Compound & System & Functional & Remark & Stable charge with the Fermi level at the VBM of 4H-SiC [e] & Stable charge with the Fermi level at the CBM of 4H-SiC [e] \\
\hline
substitutional carbon on the silicon site in the vicinity of the polar-face 4H-SiC/SiO$_2$ interface & 4H-SiC(0001) Si-face/SiO$_2$, interface no. 1, 0.8 Å on the semiconductor side & r²SCAN & one site in one model; shallow levels aren't counted; includes a wider rearrangement of the stack & 2 & -1 \\